PBEsol gives orthorhombic TaAlCo<sub>2</sub>Cu<sub>2</sub> (space group Imm2) (remark: doubtful: the cell and its end members may not have kept one structure) an energy of mixing from TaAlCo4 and TaAlCu4 in the F-43m structure of -5.878 meV/atom.